Calculated properties

Within rev-vdW-DF2, RuO4 on Ru/Si-terminated RuSi(110) (CsCl prototype) (remark: this method missed its lab check) is found to have an adsorption energy (negative if bound) of -4.74 eV and a formation energy (against Ru(s), H2O(g) and H2(g)) of 1.66 eV.
Within optB88-vdW, RuCp2 adsorbed on bare C54-TiSi2(001) (non-dissociative adsorption, θ = 0.64 nm⁻²) (remark: not checked against measurements; partly dissociated, with a bond stretched by over 18%; the thin slab distorts; the surface is metastable, as it has a lower form) is found to have an adsorption energy (negative if bound) of -2.30 eV.
SiH4/GaAs(110), clean surface (non-dissociative adsorption, θ = 0.74 nm⁻²) was studied in RPA@PBEsol//r2SCAN+rVV10 (remark: not checked against measurements), where its adsorption energy (negative if bound) equals -0.23 eV.
Within HSE06-D3//r2SCAN+rVV10, Si(100)-(2×1) with one OH and one H on each dimer (OH all on the same side of the row) and adsorbed CH3 (non-dissociative adsorption, θ = 0.85 nm⁻²) (remark: not checked against measurements; a self-trapped state could be lower; the gap nearly closes, so it's sensitive to the cell and method; at best metastable, as a reacted form is lower in r2SCAN+rVV10; a bond of the surface opens) is found to have an adsorption energy (negative if bound) of -1.13 eV.
Within rev-vdW-DF2//r2SCAN+rVV10, GaCl3 adsorbed on a β-Si3N4(0001) surface terminated with 6.0 NH2 nm⁻² and 6.0 NH nm⁻² (non-dissociative adsorption, θ = 0.67 nm⁻²) (remark: not checked against measurements; counts from the monomer, though the vapour can be largely dimers) is found to have an adsorption energy (negative if bound) of -1.85 eV.
O2 adsorbate on the clean (110) face of rutile-structured TiO2 (non-dissociative adsorption, θ = 0.87 nm⁻²) was studied in rev-vdW-DF2//r2SCAN+rVV10 (remark: not checked against measurements; depends on the slab's thickness), where its adsorption energy (negative if bound) equals -0.20 eV.
Within optB88-vdW//rev-vdW-DF2, Ni(tmeda)Cl2 adsorbed on Ni(111) (tmeda: tetramethylethylenediamine) (remark: the same calculation in rev-vdW-DF2 missed its lab check; some starts fell apart, so it may be short-lived) is found to have an adsorption energy (negative if bound) of -2.35 eV and a formation energy (against Ni(s), CH4(g), NH3(g), HCl(g) and H2(g)) of 2.53 eV.
HfCl4 on the bare molybdenum (110) surface (non-dissociative adsorption, θ = 0.89 nm⁻²) was studied in RPA@PBEsol//r2SCAN+rVV10 (remark: not checked against measurements), where its adsorption energy (negative if bound) equals -2.79 eV.